DFT results

- InVO4 (space group Cmcm), Pd substituting for V, 1 in 6: mBEEF (remark: doubtful: it includes the strain energy of another functional's geometry) ΔE_sub 10.65 eV
- monoclinic Mg₅In (space group C2/m, monoclinic), calcium atom occupying a magnesium lattice site (site 3 of 3), substituted fraction x = 1/45: HSE06 ΔE_sub -0.03 eV
- chalcopyrite copper gallium telluride, platinum atom occupying a copper lattice site, substituted fraction x = 1/8: PBEsol ΔE_sub 0.56 eV
- BeAl2SiN4 (space group I-42m), Ga substituting for Al, 1 in 16: LDA (remark: doubtful: it includes the strain energy of another functional's geometry) ΔE_sub 1.86 eV
- orthorhombic potassium niobate, germanium atom occupying a niobium lattice site, substituted fraction x = 1/8: HSE06 (remark: doubtful: it includes the strain energy of another functional's geometry) ΔE_sub 7.77 eV
- A15 triniobium aluminide (space group Pm3̄n, cubic), magnesium atom occupying a niobium lattice site, substituted fraction x = 1/24: r2SCAN ΔE_sub 0.40 eV
- monoclinic Bi₃SbSe₃ (space group P2₁/m, monoclinic), germanium atom occupying a bismuth lattice site (next to 1 Sb and 5 Se), substituted fraction x = 1/12: MACE-MPA-0 (machine-learned potential) ΔE_sub 0.46 eV
- rhombohedral Y₃Sc₂In₂N₇ (space group R3m, rhombohedral), calcium atom occupying an yttrium lattice site (site 1 of 3), substituted fraction x = 1/9: r2SCAN-L (remark: doubtful: it includes the strain energy of another functional's geometry) ΔE_sub 2.28 eV
- cubic Rb₂NaHgF₆ (space group Fm3̄m, cubic), cadmium atom occupying a mercury lattice site, substituted fraction x = 1/4: r2SCAN (remark: doubtful: the cells may differ in a second way, such as a distortion that only some of them made, so their differences needn't come from the stated change) ΔE_sub -2.35 eV
- orthorhombic Sr₂Pd₄CuGe₃ (space group C222, orthorhombic), gold atom occupying a palladium lattice site (site 2 of 3), substituted fraction x = 1/12: HSE06 ΔE_sub 0.80 eV
- orthorhombic CaRhIn₄ (space group Pmma, orthorhombic), zinc atom occupying an indium lattice site (next to 2 Ca, 8 In and 2 Rh), substituted fraction x = 1/16: PBEsol ΔE_sub 0.22 eV
- rhombohedral Y₂PTe (space group R3m, rhombohedral), lanthanum atom occupying an yttrium lattice site (3-fold site), substituted fraction x = 1/14: HSE06 ΔE_sub 0.09 eV
- VMnIr2 (space group P4/mmm), Ru substituting for Ir, 1 in 16: r2SCAN (remark: doubtful) ΔE_sub 0.71 eV
- tetragonal Cu₂ZnGeTe₄ (space group I4̄, tetragonal), tin atom occupying a tellurium lattice site, substituted fraction x = 1/16: mBEEF (remark: doubtful: it includes the strain energy of another functional's geometry) ΔE_sub 1.39 eV
- tetragonal Fe₃Co₅ (space group P4mm, tetragonal), ruthenium atom occupying a cobalt lattice site (site 1 of 5), substituted fraction x = 1/20: r2SCAN ΔE_sub 0.57 eV
- monoclinic InGa₇P₂As₆ (space group Cm, monoclinic), antimony atom occupying an arsenic lattice site (site 3 of 6), substituted fraction x = 1/12: r2SCAN+D3(BJ)-ATM+SOC (remark: doubtful: it includes the strain energy of another functional's geometry) ΔE_sub 0.64 eV
- tetragonal K₅HBr₄ (space group I4/mmm, tetragonal), rubidium atom occupying a potassium lattice site (next to 6 Br), substituted fraction x = 1/15: HSE06 (remark: doubtful: it includes the strain energy of another functional's geometry) ΔE_sub 0.05 eV
- triclinic Pd₅Se₂ (space group P1̄, triclinic), sulfur atom occupying a selenium lattice site, substituted fraction x = 1/8: r2SCAN+SOC (remark: doubtful: it includes the strain energy of another functional's geometry) ΔE_sub -0.13 eV
- ScS (space group P63/mmc), W substituting for Sc, 1 in 16: optB88-vdW (remark: doubtful: it includes the strain energy of another functional's geometry) ΔE_sub 5.11 eV
- Rb2VF4 (space group I4/mmm), Ba substituting for Rb, 1 in 8: PBEsol ΔE_sub 0.70 eV
- tetragonal Sc₄Ge₂N (space group I4/mmm, tetragonal), sulfur atom occupying a nitrogen lattice site, substituted fraction x = 1/5: optB88-vdW (remark: doubtful: it includes the strain energy of another functional's geometry) ΔE_sub 2.25 eV
- cubic yttrium hexaboride (space group Pm3̄m, cubic), phosphorus atom occupying a boron lattice site, substituted fraction x = 1/48: r2SCAN+D3(BJ)-ATM+SOC (remark: doubtful: it includes the strain energy of another functional's geometry) ΔE_sub 3.54 eV
- tetragonal Hf₂TiO₆ (space group P4₂/mnm, tetragonal), zirconium atom occupying a titanium lattice site, substituted fraction x = 1/4: HSE06 ΔE_sub -1.06 eV
- tetragonal Ag₂MnSnS₄ (space group I4̄2m, tetragonal), cobalt atom occupying a silver lattice site, substituted fraction x = 1/8: r2SCAN+rVV10 ΔE_sub 0.33 eV